Computed values

Within HSE06 (partly with r2SCAN force constants) + T-matrix, Ru on Al's site in alpha-Al2O3 [R-3c] (charge -1) (remark: not checked against measurements; the defect's scattering is probably a little low; a charged defect's resonance can depend on the cell's size) is found to have a lowest phonon scattering resonance frequency (sharp or broad) from phase-shift analysis of 8.6 THz.
Hf_Ga in monoclinic Ga₂O₃ (charge state +1, on the octahedral gallium site) was studied in r2SCAN + T-matrix (remark: not checked against measurements; the defect's scattering is probably a little low; a charged defect's resonance can depend on the cell's size), where its lowest phonon scattering resonance frequency (sharp or broad) from phase-shift analysis equals 2.4 THz.
Within HSE06 (partly with r2SCAN force constants) + T-matrix, Ge_Be in wurtzite BeO (in the q = +2 charge state) (remark: not checked against measurements; the defect's scattering is probably a little low; a charged defect's resonance can depend on the cell's size) is found to have a lowest phonon scattering resonance frequency (sharp or broad) from phase-shift analysis of 5.3 THz.
Within PBEsol (partly with r2SCAN force constants) + T-matrix, Ir_Al in aluminum nitride (AlN) (q = -1, 3 unpaired spins) (remark: not checked against measurements; the defect's scattering is probably a little low; a charged defect's resonance can depend on the cell's size; leaves out scattering by the defect's spin or reorientation) is found to have a lowest phonon scattering resonance frequency (sharp or broad) from phase-shift analysis of 1.7 THz.
Interstitial Pt in 4H-SiC [P63mc] (4H polytype, neutral) was studied in HSE06 (partly with r2SCAN force constants) + T-matrix (remark: not checked against measurements; from a small supercell, whose images affect the defect strongly), where its lowest phonon scattering resonance frequency (sharp or broad) from phase-shift analysis equals 2.8 THz.
H_Sb in gallium antimonide (GaSb) (q = -2, off-site relaxation to a geometry resembling H_i + neighboring vacancy) was studied in r2SCAN + T-matrix (remark: not checked against measurements; the defect's scattering is probably a little low; a charged defect's resonance can depend on the cell's size; rough, as an atom is too loosely held to be harmonic), where its lowest phonon scattering resonance frequency (sharp or broad) from phase-shift analysis equals 1.0 THz.
Within HSE06 (partly with r2SCAN force constants) + T-matrix, In on Sn's site in rutile SnO2 [P42/mnm] (charge -1) (remark: not checked against measurements; the defect's scattering is probably a little low; a charged defect's resonance can depend on the cell's size) is found to have a lowest phonon scattering resonance frequency (sharp or broad) from phase-shift analysis of 7.2 THz.
Within r2SCAN + T-matrix, Er on Ga's site in zinc-blende GaAs [F-43m] (neutral) (remark: not checked against measurements) is found to have a lowest phonon scattering resonance frequency (sharp or broad) from phase-shift analysis of 1.4 THz.